Calculated properties

zero-bias junction of FE Hf<sub>0.5</sub>Zr<sub>0.5</sub>O<sub>2</sub>(001) (Pca2_1) with Ti-terminated TiN(111) on both sides, 8 cation planes thick, ordered alloy, rock-salt TiN strained to fit the film, abrupt single-domain model, polarization counted from cubic fluorite, with Y in place of all the outermost cations and 1/2 O removed for each outermost cation at its top interface, polarized toward the top interface by spin-polarized r²SCAN+rVV10 on geometries relaxed without spin (remark: the same calculation in HSE06 missed its lab check) → φ<sub>Bn</sub> at the interface where P points from the electrode into the film 0.78 eV, electron injection barrier at the electrode to which the polarization points 0.53 eV, Schottky barrier for holes Φ<sub>Bp</sub> (P away from the contact) 3.81 eV, E<sub>F</sub> − E<sub>V</sub> at the interface that the polarisation points towards 4.06 eV